DFT results

- Nb3V2W4 [P-3m1, No. 164]: r²SCAN nearest neighbours (V–W) 2.70 Å, nearest neighbours (Nb–W) 2.72 Å
- Ca2FeVO6 [P21/c]: r2SCAN+U nearest neighbours (V–O) 1.87 Å, nearest neighbours (Fe–O) 2.00 Å, nearest neighbours (Ca–O) 2.33 Å